At the r2SCAN+rVV10 level, the reaction Ru(EtCp)2 → C14H17Ru* + H* (by C-H scission; Ru(EtCp)2 = bis(ethylcyclopentadienyl)ruthenium) at a full inhibitor layer of diethyl disulfide (bound by Et2S2 → 2 C2H5S*; 2.5 per nm²) on clean Ru(0001) (surface cell area 1.57 nm²) (remark: an unconfirmed saddle; the inhibitors move aside, over an unknown barrier) shows a Bader atomic charge of the Ru atom taking part in the reaction, at the transition state of 0.12 e, a Bader atomic charge of the C atom taking part in the reaction, at the transition state of -0.16 e and a Bader atomic charge of the H atom taking part in the reaction, at the transition state of -0.05 e.